DFT results

Crystal; Space group; System; Method; Formation energy from the elements [eV per atom]
monoclinic HfWIr2Si2; P21/m, #11; -; DFT (r2SCAN); -0.80
monoclinic RbSi3As3; C2/m, #12; treated as non-magnetic; DFT (r2SCAN); -0.30
rhombohedral MnCr2VSe6; R-3, #148; -; DFT (r2SCAN); -0.85
orthorhombic Na2CdZnSb2; Pmc21, #26; -; DFT (PBE); -0.33
cubic TiCrRuGe; F-43m, #216; -; DFT (PBE); -0.36
tetragonal Sr2CuWO6; I4/m, #87; -; DFT (r2SCAN); -2.50
Cs2AgNbSe4; Fddd; -; DFT (PBE); -0.99
AgCo8S8; Fm-3m; -; DFT (PBEsol); -0.49